DFT results

r2SCAN on r2SCAN+rVV10 geometries predicts that a surface Zr atom (bonded to 6 O, and to Se of the adsorbate; 1.7 Å below the adsorbate-free surface's top heavy atom) beside reacted H2Se (split into HSe (on Zr) and H (on O)) on hydroxylated (-111) surface of monoclinic ZrO2 with 4.5 bridging OH groups per nm² (adsorbed at an areal density of 0.75/nm²) (remark: other products may be lower) has a Bader effective charge of zirconium in the ground state of 2.58 e and a Bader charge of Zr with the core hole (hole charge included) of 2.56 e.